{"formula": "monoclinic Ca₄IrGa", "sg": "C2/c, #15", "xc": "r²SCAN", "colour CIELAB (L*)": 79, "colour CIELAB (a*)": 0.00, "colour CIELAB (b*)": 9, "colour CIELAB (C*)": 9}
{"formula": "Tl2Cu3Br8", "sg": "C2/m", "xc": "r2SCAN+U+rVV10", "colour CIELAB (L*)": 48, "colour CIELAB (a*)": 17, "colour CIELAB (b*)": 22, "colour CIELAB (C*)": 28}